Simulation summary

B-for-Ta substitution in amorphous Ta4N5, averaged over sites; r²SCAN (remark: not checked against measurements; a learned potential made the glass; some hops differ from the host atom's; only 1 site gave a value; sites were chosen for an easy hop of the host's atom); binding energy to a neighbouring Ta vacancy (positive if they attract) 0.26 eV; activation energy of the vacancy hop relative to Ta's own (barrier difference less binding) -0.29 eV
Ti on Ta's site in amorphous Ta39Al14N47, mean over sites; RPBE on r²SCAN geometries (remark: not checked against measurements; a learned potential made the glass; sites were chosen for an easy hop of the host's atom); binding energy to a neighbouring Ta vacancy (positive if they attract) -0.19 eV; barrier to hop into a neighbouring Ta vacancy 0.95 eV; activation energy of the vacancy hop relative to Ta's own (barrier difference less binding) -0.30 eV
Pd on Ta's site in amorphous Ta75Si25, mean over sites; RPBE on r²SCAN geometries (remark: not checked against measurements; a learned potential made the glass; sites were chosen for an easy hop of the host's atom); binding energy to a neighbouring Ta vacancy (positive if they attract) 0.20 eV; barrier to hop into a neighbouring Ta vacancy 0.64 eV; activation energy of the vacancy hop relative to Ta's own (barrier difference less binding) -0.01 eV
Hf on Ta's site in amorphous Ta40W35Si25, mean over sites; RPBE on r²SCAN geometries (remark: not checked against measurements; a learned potential made the glass; only 2 sites gave a value; sites were chosen for an easy hop of the host's atom); binding energy to a neighbouring Ta vacancy (positive if they attract) 0.31 eV; barrier to hop into a neighbouring Ta vacancy 0.53 eV; activation energy of the vacancy hop relative to Ta's own (barrier difference less binding) -0.61 eV